We ran r2SCAN+rVV10 on orthorhombic CrTb8Te13Cl (#36) and found that its field gradient Vzz (Cr) is -1.93 ×10²¹ V/m², its field gradient's asymmetry (Cr) is 0.22, its quadrupole coupling size (Cr) is 7.01 MHz, its highest NQR line (Cr) is 3.53 MHz, its field gradient Vzz (Cl) is 3.40 ×10²¹ V/m² and its field gradient's asymmetry (Cl) is 0.93. We ran DFT-r2SCAN on rhombohedral In2Pt7Sr3 (#166) and found that its field gradient Vzz (In) is -15.1 ×10²¹ V/m², its field gradient's asymmetry (In) is 0.00, its quadrupole coupling size (In) is 282 MHz and its highest NQR line (In) is 47.0 MHz.